Calculated properties

The reaction O-SiH(NMe2)2* + NH3 → O-Si(NH2)(NMe2)2* + H2 (co-reactant's ligand exchange; following O-H* + SiH(NMe2)3 → O-SiH(NMe2)2* + HNMe2; the grafted Si is bonded to one O of the surface) on α-cristobalite SiO2(101) with 4.9 single silanols per nm² (1.63 nm² cell) was studied in r2SCAN+rVV10, where its ZPE contribution to Ea (from the adsorbed state) equals -0.05 eV, its ΔZPE‡ relative to the separated reactants equals 0.04 eV, its zero-point energy correction to the adsorption energy before reaction equals 0.09 eV and its ZPE correction to the reaction energy from separated reactants to separated products equals -0.17 eV.

Within binary-encounter-Bethe (BEB) theory on G0W0 levels//ωB97X-D3(BJ), gaseous Pd(OH)(dmap) (name: (1-dimethylamino-2-propoxo)(hydroxo)palladium) (remark: not checked against measurements) is found to have a total electron impact ionisation cross-section at 10 eV of 0.529 Å², a total electron impact ionisation cross-section at 12 eV of 1.75 Å², a total electron impact ionisation cross-section at 15 eV of 4.45 Å², a total electron impact ionisation cross-section at 20 eV of 10.1 Å², a total electron impact ionisation cross-section at 30 eV of 18.5 Å² and a total electron impact ionisation cross-section at 50 eV of 25.7 Å².